rev-vdW-DF2 gives an ordered monolayer of the phosphonic acid C11H25O4P (R-PO(OH)2 → RPO3H* + ½ H2, R = 11-hydroxyundecyl) on pristine Au(111) (4.58 molecules/nm², 1 per cell) (remark: not checked against measurements; without the herringbone reconstruction) a reaction energy per molecule relative to the uncoated surface and gas-phase molecules (negative = favorable) of -1.39 eV, a monolayer formation energy per unit area from the uncoated surface and the gas (negative if favourable) of -6.4 eV/nm² and a work function of the bare surface of 5.44 eV. optB88-vdW on rev-vdW-DF2 geometries gives an ordered monolayer of the amine C8H19N (R-NH2 → RNH2*, R = octyl) on uncoated TiC(100) substrate (3.57 molecules/nm², 1 per cell) (remark: not checked against measurements) a reaction energy per molecule relative to the uncoated surface and gas-phase molecules (negative = favorable) of -1.77 eV. optB88-vdW on rev-vdW-DF2 geometries predicts that an ordered monolayer of the thiol C11H22S (R-SH → RS* + ½ H2, R = undec-10-enyl) on bare NiAl(110) (3.46 molecules per nm², 2 per cell) (remark: not checked against measurements) has a reaction energy per molecule relative to the uncoated surface and gas-phase molecules (negative = favorable) of -2.30 eV. optB88-vdW on rev-vdW-DF2 geometries predicts that an ordered monolayer of the amine C18H39N (R-NH2 → RNH2*, R = octadecyl) on bare WC(0001), ending in W (4.55 molecules/nm², 1 per cell) (remark: not checked against measurements) has a reaction energy per molecule relative to the uncoated surface and gas-phase molecules (negative = favorable) of -3.18 eV. optB88-vdW on rev-vdW-DF2 geometries predicts that an ordered monolayer of the carboxylic acid C12H22O2 (R-COOH → RCOO* + ½ H2, R = undec-10-enyl) on bare RuAl(110) (3.19 molecules per nm², 2 per cell) (remark: not checked against measurements; r2SCAN+rVV10's magnetism here may be an artefact) has a reaction energy per molecule relative to the uncoated surface and gas-phase molecules (negative = favorable) of -2.47 eV. BEEF-vdW on rev-vdW-DF2 geometries gives an ordered monolayer of the phosphonic acid C6H6F9O3P (R-PO(OH)2 → RPO3H* + ½ H2, R = 1H,1H,2H,2H-perfluorohexyl) on bare Ta(110) (3.26 molecules per nm², 1 per cell) (remark: not checked against measurements) a reaction energy per molecule relative to the uncoated surface and gas-phase molecules (negative = favorable) of -3.09 eV and a work function of the bare surface of 4.99 eV. r²SCAN+rVV10 on rev-vdW-DF2 geometries predicts that an ordered monolayer of the sulfonic acid C8H18O3S (R-SO3H → RSO3* + ½ H2, R = octyl) on pristine Ni(111) (3.85 molecules/nm², 1 per cell) (remark: not checked against measurements) has a reaction energy per molecule relative to the uncoated surface and gas-phase molecules (negative = favorable) of -2.05 eV and a work function of the bare surface of 5.03 eV. rev-vdW-DF2 gives an ordered monolayer of the carboxylic acid C11H5F17O2 (R-COOH → RCOO* + ½ H2, R = 1H,1H,2H,2H-perfluorodecyl) on pristine Ir(111) (2.62 molecules/nm², 1 per cell) (remark: not checked against measurements; a thicker slab probably binds a little more strongly) a reaction energy per molecule relative to the uncoated surface and gas-phase molecules (negative = favorable) of -1.38 eV and a monolayer formation energy per unit area from the uncoated surface and the gas (negative if favourable) of -3.6 eV/nm². r²SCAN+rVV10 on rev-vdW-DF2 geometries predicts that an ordered monolayer of C6H6O (R-OH → RO* + ½ H2, R = phenyl) on uncoated TiN(100) substrate (3.2 molecules/nm², 2 per cell) (remark: not checked against measurements; a ring has leant over, and binds through its carbons) has a reaction energy per molecule relative to the uncoated surface and gas-phase molecules (negative = favorable) of -2.06 eV. rev-vdW-DF2 predicts that an ordered monolayer of the carboxylic acid C7H5F9O2 (R-COOH → RCOO* + H*, R = 1H,1H,2H,2H-perfluorohexyl, H* on a surface anion) on clean rutile SnO2(110) (2.33 molecules/nm², 1 per cell) (remark: not checked against measurements; sensitive to the slab's thickness) has a reaction energy per molecule relative to the uncoated surface and gas-phase molecules (negative = favorable) of -2.98 eV and a monolayer formation energy per unit area from the uncoated surface and the gas (negative if favourable) of -6.9 eV/nm². r²SCAN+rVV10 on rev-vdW-DF2 geometries predicts that an ordered monolayer of the amine C8H19N (R-NH2 → RNH2*, R = octyl) on bare CoSi2(111), ending in a Si-Co-Si trilayer (3.28 molecules/nm², 2 per cell) (remark: not checked against measurements) has a reaction energy per molecule relative to the uncoated surface and gas-phase molecules (negative = favorable) of -1.58 eV and a work function of the bare surface of 5.34 eV. r²SCAN+rVV10 on rev-vdW-DF2 geometries predicts that an ordered monolayer of the alkene C14H28 (C-H* + R-CH=CH2 → C-CH2CH2R*, R = dodecyl) on H-capped diamond(111), each top C atom bonded to exactly one H (3.65 molecules/nm², 1 per cell) (remark: not checked against measurements) has a reaction energy per molecule relative to the uncoated surface and gas-phase molecules (negative = favorable) of -1.29 eV. optB88-vdW on rev-vdW-DF2 geometries predicts that an ordered monolayer of the silanetriol C18H40O3Si (O-H* + R-Si(OH)3 → O-Si(OH)2R* + H2O, R = octadecyl) on Si(111), with one OH on each top Si atom (3.91 molecules/nm², 2 per cell) (remark: not checked against measurements; the silanes aren't cross-linked) has a reaction energy per molecule relative to the uncoated surface and gas-phase molecules (negative = favorable) of -2.95 eV. rev-vdW-DF2 gives an ordered monolayer of the amine C18H39N (R-NH2 → RNH2*, R = octadecyl) on bare β-Ga2O3(010) (4.37 molecules/nm², 3 per cell) (remark: not checked against measurements; the uncoated surface has a lower, rebuilt form; includes a rearrangement of the surface) a reaction energy per molecule relative to the uncoated surface and gas-phase molecules (negative = favorable) of -3.00 eV and a monolayer formation energy per unit area from the uncoated surface and the gas (negative if favourable) of -13.1 eV/nm². optB88-vdW on rev-vdW-DF2 geometries predicts that an ordered monolayer of the alcohol C18H38O (R-OH → RO* + H*, R = octadecyl, H* on a surface anion) on clean wurtzite ZnO(10-10) (4.47 molecules/nm², 3 per cell) (remark: not checked against measurements; protons moved, so the layer isn't quite the equation's product) has a reaction energy per molecule relative to the uncoated surface and gas-phase molecules (negative = favorable) of -3.54 eV. BEEF-vdW on rev-vdW-DF2 geometries predicts that an ordered monolayer of the phosphonic acid C6H7O3P (R-PO(OH)2 → RPO3H* + ½ H2, R = phenyl) on pristine Pd(111) (4.36 molecules/nm², 2 per cell) (remark: not checked against measurements; r2SCAN+rVV10's magnetism here may be an artefact; without spin, though the layer may be magnetic) has a reaction energy per molecule relative to the uncoated surface and gas-phase molecules (negative = favorable) of -0.59 eV. r²SCAN+rVV10 on rev-vdW-DF2 geometries predicts that an ordered monolayer of the thiol C12H23F3S (R-SH → RS* + ½ H2, R = 12,12,12-trifluorododecyl) on pristine Rh(111) (3.22 molecules/nm², 1 per cell) (remark: not checked against measurements) has a reaction energy per molecule relative to the uncoated surface and gas-phase molecules (negative = favorable) of -3.27 eV and a work function of the bare surface of 5.26 eV. optB88-vdW on rev-vdW-DF2 geometries predicts that an ordered monolayer of the phosphonic acid C8H19O3P (R-PO(OH)2 → RPO3* + H2, R = octyl) on pristine Al(111) (3.63 molecules/nm², 1 per cell) (remark: not checked against measurements; a thicker slab binds a little more weakly) has a reaction energy per molecule relative to the uncoated surface and gas-phase molecules (negative = favorable) of -4.23 eV. optB88-vdW on rev-vdW-DF2 geometries gives an ordered monolayer of the amine C8H19N (R-NH2 → RNH2*, R = octyl) on pristine Ag(111) (5.56 molecules/nm², 2 per cell) (remark: not checked against measurements; not every molecule is bonded to the surface) a reaction energy per molecule relative to the uncoated surface and gas-phase molecules (negative = favorable) of -1.46 eV. BEEF-vdW on rev-vdW-DF2 geometries predicts that an ordered monolayer of the amine C4H11N (R-NH2 → RNH2*, R = butyl) on pristine Ru(10-10) (3.49 molecules/nm², 2 per cell) (remark: not checked against measurements) has a reaction energy per molecule relative to the uncoated surface and gas-phase molecules (negative = favorable) of -1.13 eV and a work function of the bare surface of 4.95 eV. r²SCAN+rVV10 on rev-vdW-DF2 geometries gives an ordered monolayer of the phosphonic acid C10H6F17O3P (R-PO(OH)2 → RPO3* + H2, R = 1H,1H,2H,2H-perfluorodecyl) on pristine Co(0001) (2.72 molecules/nm², 1 per cell) (remark: not checked against measurements) a reaction energy per molecule relative to the uncoated surface and gas-phase molecules (negative = favorable) of -2.04 eV and a work function of the bare surface of 5.11 eV. r²SCAN+rVV10 on rev-vdW-DF2 geometries predicts that an ordered monolayer of the thiol C11H24OS (R-SH → RS* + H*, R = 11-hydroxyundecyl, H* on a surface anion) on clean rutile TiO2(110) (5.23 molecules/nm², 2 per cell) (remark: not checked against measurements; sensitive to the slab's thickness; not every molecule is bonded to the surface; protons moved, so the layer isn't quite the equation's product) has a reaction energy per molecule relative to the uncoated surface and gas-phase molecules (negative = favorable) of -1.65 eV. r²SCAN+rVV10 on rev-vdW-DF2 geometries gives an ordered monolayer of the thiol C10H5F17S (R-SH → RS* + ½ H2, R = 1H,1H,2H,2H-perfluorodecyl) on clean tetragonal W2N(001) with the β-Mo2N structure (2.18 molecules/nm², 2 per cell) (remark: not checked against measurements; the uncoated surface has a lower, rebuilt form) a reaction energy per molecule relative to the uncoated surface and gas-phase molecules (negative = favorable) of -3.17 eV. optB88-vdW on rev-vdW-DF2 geometries gives an ordered monolayer of the phosphonic acid C6H7O3P (R-PO(OH)2 → RPO3H* + H*, R = phenyl, H* on a surface anion) on bare monoclinic ZrO2(001) (2.48 molecules per nm², 2 per cell) (remark: not checked against measurements; the surface may rebuild to a lower form; protons moved, so the layer isn't quite the equation's product; includes a rearrangement of the surface) a reaction energy per molecule relative to the uncoated surface and gas-phase molecules (negative = favorable) of -4.03 eV. r²SCAN+rVV10 on rev-vdW-DF2 geometries predicts that an ordered monolayer of the thiol C6H6S (R-SH → RS* + ½ H2, R = phenyl) on pristine Cu(110) (4.46 molecules/nm², 2 per cell) (remark: not checked against measurements; without the metal adatoms that real thiolates bind; a thicker slab binds a little more weakly) has a reaction energy per molecule relative to the uncoated surface and gas-phase molecules (negative = favorable) of -1.94 eV. r²SCAN+rVV10 on rev-vdW-DF2 geometries predicts that an ordered monolayer of the carboxylic acid C7HF5O2 (R-COOH → RCOO* + H*, R = pentafluorophenyl, H* on a surface anion) on HfO2(001) (monoclinic, clean surface) (1.9 molecules/nm², 1 per cell) (remark: not checked against measurements; the surface may rebuild to a lower form; the reference surface relaxed to a lower form) has a reaction energy per molecule relative to the uncoated surface and gas-phase molecules (negative = favorable) of -3.40 eV. optB88-vdW on rev-vdW-DF2 geometries predicts that an ordered monolayer of the phosphonic acid C4H11O3P (R-PO(OH)2 → RPO3H* + H*, R = butyl, H* on a surface anion) on bare α-Al2O3(1-102) (2.74 molecules per nm², 2 per cell) (remark: not checked against measurements; protons moved, so the layer isn't quite the equation's product) has a reaction energy per molecule relative to the uncoated surface and gas-phase molecules (negative = favorable) of -4.56 eV. rev-vdW-DF2 gives an ordered monolayer of the amine C10H6F17N (R-NH2 → RNH2*, R = 1H,1H,2H,2H-perfluorodecyl) on pristine Ti(0001) (2.25 molecules/nm², 1 per cell) (remark: not checked against measurements; r2SCAN+rVV10's magnetism here may be an artefact; without spin, though the layer may be magnetic) a reaction energy per molecule relative to the uncoated surface and gas-phase molecules (negative = favorable) of -1.81 eV and a monolayer formation energy per unit area from the uncoated surface and the gas (negative if favourable) of -4.1 eV/nm². r²SCAN+rVV10 on rev-vdW-DF2 geometries gives an ordered monolayer of the thiol C8H18S (R-SH → RS* + ½ H2, R = octyl) on pristine Re(0001) (5.08 molecules/nm², 1 per cell) (remark: not checked against measurements) a reaction energy per molecule relative to the uncoated surface and gas-phase molecules (negative = favorable) of -2.64 eV and a work function of the bare surface of 5.16 eV. optB88-vdW on rev-vdW-DF2 geometries gives an ordered monolayer of the carboxylic acid C13H23F3O2 (R-COOH → RCOO* + ½ H2, R = 12,12,12-trifluorododecyl) on pristine Pt(111) (5 molecules/nm², 1 per cell) (remark: not checked against measurements) a reaction energy per molecule relative to the uncoated surface and gas-phase molecules (negative = favorable) of -1.67 eV. r²SCAN+rVV10 on rev-vdW-DF2 geometries gives an ordered monolayer of the aminosilane C8H21NSi (O-H* + R-SiMe2(NMe2) → O-SiMe2R* + HNMe2, R = butyl) on 4H-SiC(0001), with one OH on each top Si atom (3.05 molecules/nm², 1 per cell) (remark: not checked against measurements; on the hexagonally stacked one of this polytype's two terraces; the reference surface relaxed to a lower form) a reaction energy per molecule relative to the uncoated surface and gas-phase molecules (negative = favorable) of -0.46 eV. rev-vdW-DF2 predicts that an ordered monolayer of the phosphonic acid C18H39O3P (R-PO(OH)2 → RPO3H* + H*, R = octadecyl, H* on a surface anion) on clean rutile GeO2(110) (3.74 molecules/nm², 2 per cell) (remark: not checked against measurements; sensitive to the slab's thickness; protons moved, so the layer isn't quite the equation's product) has a reaction energy per molecule relative to the uncoated surface and gas-phase molecules (negative = favorable) of -4.02 eV and a monolayer formation energy per unit area from the uncoated surface and the gas (negative if favourable) of -15.0 eV/nm².